Calculated properties

Crystal; System; Method; Remark; Result
organosilicate glass (SiCOH) with 25% of its bridges as Si-CH2-Si (Si32C16O48H32 model); reaction Si-C + HF → Si-F + H-C of one molecule with one Si-C bond, one site picked for a low-lying product, d(Si–C) = 1.87 Å, attacked Si bound to 2 O + 2 C, leaving C to 2 H + 2 Si, ∠Si–C–X = 107°, 111°, 116°; rev-vdW-DF2 on r2SCAN+rVV10 geometries; "the same calculation in r2SCAN+rVV10 missed its lab check on reaction energies; the glass is a bond-switching model"; energy of the product minus that of the free molecule plus the empty glass -1.53 eV
Si0.5Ge0.5(100)-(2×1) slab whose dimer atoms each carry one H; "C atom (in C2H5; bonded to 3 H and C) of reacted AlEt3 (split into C4H10Al (on Ge) and C2H5 (on Si)), 0.82 nm⁻² coverage"; PBEsol ΔSCF on r2SCAN+rVV10 geometries; "not checked against measurements; one random arrangement of the alloy; other products may be lower"; C 1s chemical shift ΔE_b against C with 3 H and one C as neighbours in a free triethylaluminium (TEAl) molecule -0.46 eV
interstitial C at the (8 -9 1 12)/(3 2 -5 -18) asymmetric grain boundary (64°) of hcp Ru; number 78 of 106 candidate sites, most stable first, ranked by a machine-learned force field, solute areal density 0.8 nm⁻²; r2SCAN meta-GGA; "not checked against measurements; it moved off that site as it relaxed"; segregation energy E_seg, referenced to the lowest-energy site in bulk Ru (negative means segregation is favorable) -0.72 eV
wurtzite ZnO; vacant O site complexed with a Cu substitutional on Zn, lowest-energy configuration for each charge state; r2SCAN meta-GGA; not checked against measurements; "relaxation volume (charge state -1, electron reservoir at the VBM) -12.8 Å3; relaxation volume of the defect with charge -1, electron chemical potential at the CBM -14.4 Å3; change in formation energy per unit tensile biaxial strain in the (001) plane for charge state -1 with the Fermi level at the valence band maximum 151 meV/%; minimum ∂E_form/∂ε over orientations, uniaxial tension along [100] with lateral relaxation, charge state -1, Fermi level at E_v 28 meV/%; max ∂E_form/∂ε for [100] uniaxial stress, tension positive, maximum taken over orientations, charge state q = -1, ε_F = VBM 46 meV/%"
polar o-phase (Pca21) ZrO2 (011) film with 8 layers of metal ions and vacuum on both sides; 1×2 slab, polar c axis, 1 added F⁻ at the positive face and as many F on O sites at the negative face per 76 Å² cell; one-shot HSE06 on r2SCAN+rVV10 orbitals and geometries; "not checked against measurements; includes the effect of the field from its faces' net charge; it may have no barrier to the lower form; rough, as the bare film leaves this phase; only metastable"; energy change relative to the clean slab per surface charge pair added, with HF uptake and H2O release (negative if favourable) -0.335 eV
ZnEt2 adsorbed on hydroxylated monoclinic HfO2(001), with 7.6 bridging OH per nm²; coverage 0.95 per nm², intact; r2SCAN+rVV10; -; "surface distortion energy 0.13 eV; adsorbate preparation energy 0.19 eV; interaction energy between the deformed adsorbate and the deformed surface -1.49 eV; non-local van der Waals contribution to the adsorption energy -0.53 eV"
second transition state in the aqueous cleavage of the Si-O bond of Si(OH)-O at a corner of the cage Si4O6, whose other corners bear H (a cluster model of SiO2) by HF; "3 further explicit waters, etchant at 1 mol/L, associative path; at this point: Si-O breaks and H transfer"; ωB97M-V/SMD//B3LYP-D4; -; "Si-O Wiberg bond order (bond to the leaving group) 0.30; intrinsic atomic orbital partial charge on the central silicon atom 1.93 e; IAO partial charge of the leaving oxygen atom -0.95 e"
the reactant complex of the gas-phase ligand exchange MoF5 + SiH2Cl2 → MoClF4 + SiH2ClF; doublet; ωB97X-D3(BJ); -; "entropy minus the summed entropies of the isolated reactants, all at 1 bar and 298 K -160.4 J/(mol K); overall charge on the first reactant's atoms by Hirshfeld (stockholder) partitioning -0.17 e; fragment spin population of reactant 1 0.99"
amorphous In-Ga-Zn oxide (In:Ga:Zn = 10:1:1); "O atom (bonded to 3 In and 1 Ga; 3.48 Å from the defect) at an O vacancy (charge 0; the missing O was bonded to 3 In; nearest metals In at 1.9 Å, In at 2.0 Å, In at 2.3 Å, In at 3.5 Å and In at 3.8 Å)"; HSE06 on r2SCAN geometries; "such values missed their lab check; a learned potential made the glass; it may ionize in a larger cell; the sign means little, as η is near 1"; ¹⁷O NMR quadrupolar coupling parameter C_Q -1.95 MHz
vacant N site near the boundary between Al2O3 and GaN(0001); 0.9 Å into the GaN from interface 2 (N-face (000-1) GaN against Al2O3), site bonded to 1 Al + 3 Ga; HISS; "one site in one model; the same calculation in HSE06 missed its lab check"; (+1/0) charge transition level above the VBM of GaN 3.89 eV
N(CH3)2/HfN(100) with mixed Hf/N termination; -; RPBE//rev-vdW-DF2; "the same calculation in rev-vdW-DF2 missed its lab check; the program warned about an electronic state"; formation energy taking CH4(g), NH3(g) and H2(g) as reference states 1.51 eV
isolated Ga⁰–Y⁰ atom pair; lowest-energy state found, with respect to the isolated atoms; scalar-relativistic r2SCAN; not checked against measurements; "energy relative to the separated atoms at R = 1.3 Å 40.12 eV; energy relative to the separated atoms at R = 1.4 Å 26.68 eV; energy relative to the separated atoms at R = 1.5 Å 17.77 eV; energy relative to the separated atoms at R = 1.6 Å 11.82 eV; energy relative to the separated atoms at R = 1.8 Å 5.057 eV; energy relative to the separated atoms at R = 2 Å 1.598 eV"
B in place of one Ti atom in the top plane of the Si/Ti-terminated C54-TiSi2(131) surface; axes a < b < c, B relaxes off the site; BEEF-vdW on rescaled rev-vdW-DF2 geometries; "the same calculation in rev-vdW-DF2 missed its lab check on pure metals; metastable, as the impurity lies lower away from the site"; substitutional incorporation energy (B source: gaseous BH3 minus 3/2 H2, Ti sink: crystalline Ti) 1.65 eV
the reaction HN(CH3)2* → N(CH3)2* + H* on Mo(321); -; optB88-vdW//rev-vdW-DF2; the same calculation in rev-vdW-DF2 missed its lab check; "E_TS − E_IS, with the adsorbed reactant as initial state 0.68 eV; E_a,app (from the gas-phase reactant) -0.80 eV"
amorphous InGaZnO4 of low density (4.75 g/cm³); "Zn atom (with a share of the trapped electrons; neighbours O at 1.92, 2.09 and 2.09 Å; nearest metal Zn at 2.32 Å; 2.51 Å from the defect) at interstitial H (charge -1; as a hydroxyl; nearest metals Zn at 2.4 Å, Zn at 2.4 Å, Zn at 2.5 Å, Zn at 2.5 Å and Ga at 2.6 Å)"; r2SCAN meta-GGA; "such values missed their lab check; a learned potential made the glass; it may ionize in a larger cell; metals trap two of the electrons, and in HSE06 such forms are almost never as stable as charge +1"; "⁶⁷Zn NQCC (C_Q) -22.8 MHz; asymmetry parameter of the nuclear quadrupole interaction 0.59"
α-cristobalite SiO2(101) with 4.9 Q3 silanols per nm²; "etch step (*O)2(*S)SiF + H2O(g) → (*O)(*S)SiF(OH) + *OH (H2O breaking the Si-O back bond; S in place of one of the site's O neighbours), surface unit cell of 1.63 nm²"; RPBE//r2SCAN+rVV10; r2SCAN+rVV10 missed its lab check on barriers; "activation energy from the adsorbed state 1.95 eV; transition-state energy vs. reactants at infinite separation 1.63 eV; activation barrier in the reverse direction 0.81 eV"